{"compound": "CoSbSe", "space_group": "P213", "system": "carriers: both", "method": "HSE06", "effective mass m* of electrons along the axis of smallest mass from the HSE06 hybrid functional [m_e]": 1.83, "HSE06 electron effective mass along the heaviest direction [m_e]": 1.83, "assured conduction-band density of states effective mass at the HSE06 level [m_e]": 3.03, "HSE06 Fermi surface complexity factor for electrons": 2.1, "assured electron complexity factor (HSE06)": 2.1, "min[E_CB2(k) − E_CB1(k)] for k near the CBM (HSE06) [eV]": 0.00}
{"compound": "PtGeTe", "space_group": "#198", "system": "carriers: electrons", "method": "HSE06", "effective mass m* of electrons along the axis of smallest mass from the HSE06 hybrid functional [m_e]": 0.95, "HSE06 electron effective mass along the heaviest direction [m_e]": 0.95, "assured conduction-band density of states effective mass at the HSE06 level [m_e]": 1.48, "HSE06 Fermi surface complexity factor for electrons": 1.9, "assured electron complexity factor (HSE06)": 1.9, "min[E_CB2(k) − E_CB1(k)] for k near the CBM (HSE06) [eV]": 0.00}